Compound & Symmetry & System & Functional & Remark & Result \\
\hline
Cs$_2$OsO$_2$Cl$_4$ & #139 & - & DFT (PBEsol) & - & volume 28.2 Å³/atom \\
ZrIrP & #189 & (10-10)-oriented surface, 5.5 Å thin film & DFT (PBEsol) & - & density of states within about 0.2 eV of the Fermi level 0.789 states/eV per atom \\
Ru$_3$PtGeSi$_3$ & #99 & (110)-oriented surface, 6.3 Å thin film & DFT (PBEsol) & - & surface energy 1.27 J/m2 \\
VSn & #139 & (001)-oriented surface, 7.4 Å thin film & BLYP & doubtful: it includes the strain energy of another functional's geometry & surface energy 0.29 J/m2 \\
Ag4Cu3Pd3 & Cmmm & - & r2SCAN meta-GGA & - & density 10.48 g/cm³; mean distance to the nearest neighbour 2.693 Å; lattice constant a 3.993 Å; lattice constant b 19.70 Å; lattice constant c 3.792 Å; mean distance from Cu to its 12 nearest neighbours 2.751 Å \\
Y$_2$Se$_2$Te & #71 & P substituting for Te, 1 out of 7 & HSE06 hybrid DFT & doubtful & computed widest gap near the Fermi level 1.200 eV \\
Y$_3$Au$_2$Zn$_3$ & #63 & - & DFT (PBEsol) & - & density of states within about 0.4 eV of the Fermi level 0.769 states/eV per atom; shear modulus (Hill average) 22.17 GPa; Young's modulus (Hill average) 61.13 GPa; Poisson's ratio (Hill average) 0.379; longitudinal speed of sound in a polycrystal 3.633 km/s; transverse speed of sound in a polycrystal 1.604 km/s \\
CoSn$_4$ & #125 & (100)-oriented surface, 12.4 Å thin film & PBEsol+DMFT & - & computed band gap 0.00 eV \\